{"formula": "C4H6I2N2Zn", "sg": "Cmcm, orthorhombic", "case": "pressurized to 8 GPa", "xc": "DFT-LDA", "calculated VBM–CBM gap [eV]": 2.69}
{"formula": "Ta", "sg": "Pm-3n, cubic", "xc": "OFR2", "DOS within ~0.2 eV of E_F [states/eV per atom]": 0.901}
{"formula": "MnPt2", "sg": "Pnma", "xc": "r2SCAN meta-GGA", "DOS within ~0.4 eV of E_F [states/eV per atom]": 0.497, "maximum local spin moment [μB]": 4.061}
{"formula": "TaZr2TiN2", "sg": "Amm2, orthorhombic", "xc": "mBEEF", "DOS within ~0.2 eV of E_F [states/eV per atom]": 0.429}
{"formula": "Co3AgPd2Sb6", "sg": "R-3, rhombohedral", "xc": "OFR2", "DOS within ~0.4 eV of E_F [states/eV per atom]": 0.632}
{"formula": "CF4 phase II", "case": "pressurized to 8 GPa", "xc": "GLLB-SC", "electron effective mass m* [m₀]": 0.72}
{"formula": "NpNi2Si2", "sg": "I4/mmm", "xc": "DFT-LDA", "net spin moment [μB per atom]": 0.00}
{"formula": "rhombohedral LaGaO3", "case": "pressurized to 4.5 GPa", "xc": "WC", "calculated smallest valence-to-conduction band gap at the same k-point [eV]": 4.014, "expt.": "LaGaO3 (orthorhombic perovskite, Pnma) at ambient pressure: band gap = 4.4 eV"}
{"formula": "CaZnCdSeO6", "sg": "R3, rhombohedral", "xc": "DFT (PBEsol)", "remark": "doubtful: the cells may differ in a second way, such as a distortion that only some of them made, so their differences needn't come from the stated change", "average volume per atom [Å3/atom]": 11.6}
{"formula": "Cu2HgSnS2Te2", "sg": "Fmm2, orthorhombic", "xc": "optB88-vdW", "DOS within ~0.2 eV of E_F [states/eV per atom]": 0.098}
{"formula": "Cs3MoO3H3", "sg": "R3, rhombohedral", "xc": "r2SCAN meta-GGA", "average volume per atom [Å3/atom]": 20.5}
{"formula": "Ti2WMoCo8", "sg": "P3m1, trigonal", "xc": "DFT (PBEsol)", "bulk modulus [GPa]": 244}
{"formula": "stannite-type Cu2ZnGeS4", "case": "under uniaxial strain of +3% in the [001] direction, other dimensions fixed", "xc": "HSE06 hybrid DFT", "average distance from each atom to its closest neighbor [Å]": 2.288, "minimum first-shell coordination distance d_min of Cu [Å]": 2.337, "largest Cu–ligand distance in the first coordination shell [Å]": 2.337}
{"formula": "AgPbSBr", "sg": "P4/nmm, tetragonal", "xc": "HSE06 hybrid DFT", "remark": "doubtful: it includes the strain energy of another functional's geometry", "E_f [eV/atom]": -0.28}
{"formula": "NaLuTe2", "sg": "R-3m", "xc": "MACE-MPA-0 (machine-learned potential)", "Voigt–Reuss–Hill shear modulus [GPa]": 18.85, "aggregate Young's modulus Y (VRH) [GPa]": 46.50, "elastic modulus C11 [GPa]": 62.74, "elastic modulus C12 [GPa]": 15.79, "elastic modulus C13 [GPa]": 14.81, "elastic modulus C33 [GPa]": 47.61}
{"formula": "V3GaO8", "sg": "Cm, monoclinic", "case": "spin-unpolarized", "xc": "GAM", "remark": "doubtful: it includes the strain energy of another functional's geometry", "energy relative to the solution obtained from ferromagnetic initial spins [meV per V atom]": 131.4}
{"formula": "Sn4S3Te", "sg": "C2/m, monoclinic", "xc": "DFT (PBEsol)", "E_f [eV/atom]": -0.39}
{"formula": "Co4Pd3Ni3", "sg": "P3m1, trigonal", "xc": "HSE06 hybrid DFT", "calculated VBM–CBM gap [eV]": 0.00}
{"formula": "MnNi6Ga", "sg": "P-6m2", "xc": "PET-OMat-S (machine-learned potential)", "Voigt–Reuss–Hill shear modulus [GPa]": 69.21, "aggregate Young's modulus Y (VRH) [GPa]": 182.1, "elastic modulus C11 [GPa]": 268.6, "elastic modulus C12 [GPa]": 129.3, "elastic modulus C13 [GPa]": 93.72, "elastic modulus C33 [GPa]": 306.7}
{"formula": "Ba3ZnO4", "sg": "Amm2", "xc": "r2SCAN meta-GGA", "calculated smallest valence-to-conduction band gap at the same k-point [eV]": 2.119}
{"formula": "Nb4Ru4CN3", "sg": "Pmm2, orthorhombic", "xc": "HSE06 hybrid DFT", "DOS within ~0.4 eV of E_F [states/eV per atom]": 0.350}
{"formula": "Mo3S4Se2", "sg": "Cm, monoclinic", "case": "+1.5% isotropic strain within the (001) plane", "xc": "r²SCAN+D3(BJ)", "direction-averaged hole mass m_h (harmonic mean) [m₀]": 0.770, "energy difference ΔE with respect to the unstrained lattice [meV atom⁻¹]": 2.860, "average in-plane stress (σ_xx + σ_yy)/2 (tensile > 0) [GPa]": 1.694}
{"formula": "La4PtSeS2", "sg": "Imma", "case": "Imma order with 46% unlike pairs", "xc": "r2SCAN meta-GGA", "ρ_calc [g/cc]": 6.849, "average distance from each atom to its closest neighbor [Å]": 2.954, "cell length a [Å]": 8.363, "lattice parameter b [Å]": 8.517, "c-axis lattice parameter [Å]": 12.17}
{"formula": "LiMgFeO3", "sg": "Imm2, orthorhombic", "xc": "r2SCAN meta-GGA", "average volume per atom [Å3/atom]": 9.0}